Computed values

ScZrSi [P-62m], neutral Zr vacancy, 27-atom cell, from the pure elements by LDA (remark: doubtful: it includes the strain energy of another functional's geometry) => E_form 2.87 eV
Mg2Rh2Zn [P4/mbm], neutral Zn vacancy, 40-atom cell, from the pure elements by HSE06 (remark: doubtful: it includes the strain energy of another functional's geometry) => E_form 3.12 eV
La2Au4Al3Si [P-4m2], neutral Au vacancy (site 1 of 3), 30-atom cell, from the pure elements by r2SCAN+rVV10+SOC (remark: doubtful: it includes the strain energy of another functional's geometry) => E_form 1.97 eV
RbKLi2Se2 [P4mm], neutral K-on-Rb antisite, 48-atom cell, from the pure elements by PBEsol => E_form -0.07 eV
SrIn5 [F-43m, no. 216], V_Sr× center, 24-atom cell, In-rich by r2SCAN => E_form 0.81 eV
Cs2Na3LiAs2 [Pm, no. 6], V_Cs× center (site 2 of 2), 32-atom cell, from the pure elements by HSE06 (remark: doubtful: it includes the strain energy of another functional's geometry) => E_form 1.65 eV
HgZn7Se8 [Pm, no. 6], V_Zn× center (site 7 of 7), 32-atom cell, from the pure elements by PBEsol => E_form 3.09 eV
SnSi3Ge4 [Fmm2], neutral Sn vacancy, 32-atom cell, from the pure elements by MS1 (remark: doubtful: it includes the strain energy of another functional's geometry) => E_form 3.05 eV
Ag12In3Sn [Fmmm, no. 69], V_Ag× center (next to 8 Ag and 4 In), 32-atom cell, from the pure elements by HSE06 (remark: doubtful: it includes the strain energy of another functional's geometry) => E_form 0.68 eV
Ba3AlSn2O9 [P-3m1, no. 164], V_O× center (next to 2 Sn), 30-atom cell, from the pure elements by PBEsol => E_form 1.15 eV
La2Pt4Ga3Si [C222, no. 21], V_Ga× center (5-fold site), 30-atom cell, from the pure elements by SCAN+rVV10 (remark: doubtful: it includes the strain energy of another functional's geometry) => E_form 2.61 eV
SmBi2O4Br [P4/mmm, no. 123], V_Br× center, 32-atom cell, from the pure elements by r2SCAN => E_form 2.63 eV
Ga5AlN3Sb3 [Cm], neutral Al-on-Sb antisite (site 2 of 2), 36-atom cell, from the pure elements by HSE06 => E_form 1.64 eV
CoPd5As [P4/mmm, no. 123], V_Co× center, 28-atom cell, from the pure elements by r2SCAN => E_form 1.31 eV
W2IrCo [P4/mmm], neutral Ir-on-Co antisite, 32-atom cell, from the pure elements by BEEF-vdW => E_form -0.59 eV
VRu4Ge3 [I4/mmm], neutral V-on-Ru antisite, 32-atom cell, from the pure elements by r2SCAN+rVV10 => E_form 0.00 eV
BaSr3Zn2 [C2/m, no. 12], V_Zn× center (site 1 of 2), 36-atom cell, from the pure elements by PET-MAD-S 1.6 (machine-learned potential) => E_form 0.62 eV
HfMn3Pt12 [P4/mmm, no. 123], Mn_Pt× center (site 4 of 5), 32-atom cell, from the pure elements by PBEsol => E_form 0.77 eV
AgAlO2 [I-42d, no. 122], O_i× center, 32-atom cell, from the pure elements by BLYP+D3 (remark: doubtful: it includes the strain energy of another functional's geometry) => E_form 0.99 eV
RuAuZn2 [P4/mmm, no. 123], V_Au× center, 32-atom cell, from the pure elements by r2SCAN => E_form 1.30 eV
FeB-type HfSi [Pnma, no. 62], V_Hf× center, 32-atom cell, Si-rich by PET-MAD-S 1.6 (machine-learned potential) => E_form 1.70 eV
SrLaSi3 [Cmcm], neutral La-on-Sr antisite, 30-atom cell, from the pure elements by OFR2 (remark: doubtful: it includes the strain energy of another functional's geometry) => E_form -0.50 eV
CaBiO3 [C2/c, no. 15], V_Bi× center (site 1 of 2), 40-atom cell, from the pure elements by MACE-MPA-0 (machine-learned potential) => E_form 4.92 eV
Mg2Ga9Al [P4/mmm, no. 123], V_Ga× center (site 1 of 4), 24-atom cell, from the pure elements by r2SCAN => E_form -0.07 eV
TlYbS2 [R-3m, no. 166], H_i× center, 28-atom cell, from the pure elements by PBEsol => E_form 1.71 eV
Ti10Si7 [P-31m, no. 162], O_i× center, 34-atom cell, Si-rich by HSE06 (remark: doubtful: it includes the strain energy of another functional's geometry) => E_form -4.06 eV
Mg2Pb3S3Se2 [Cm], neutral Pb vacancy (site 2 of 3), 30-atom cell, from the pure elements by optB86b-vdW (remark: doubtful: it includes the strain energy of another functional's geometry) => E_form 2.23 eV
HfZrGe2O8 [Pm], neutral H interstitial, 24-atom cell, from the pure elements by LAK (remark: doubtful: it includes the strain energy of another functional's geometry) => E_form 1.74 eV
Mg3RhAl3Si2 [P31m, no. 157], Rh_Si× center, 54-atom cell, from the pure elements by BEEF-vdW (remark: doubtful: it includes the strain energy of another functional's geometry) => E_form -1.14 eV
Ag7Cu2 [C2/m, no. 12], Cu_Ag× center (site 2 of 4), 36-atom cell, Cu-rich by BEEF-vdW (remark: doubtful: it includes the strain energy of another functional's geometry) => E_form 0.19 eV
Ba2AuP [R-3m, no. 166], Ba_i× center, 28-atom cell, from the pure elements by r2SCAN+D3(BJ)-ATM (remark: doubtful) => E_form 0.94 eV
FeCoNi4 [Pmm2, no. 25], Ni_Fe× center, 36-atom cell, from the pure elements by r2SCAN => E_form 0.22 eV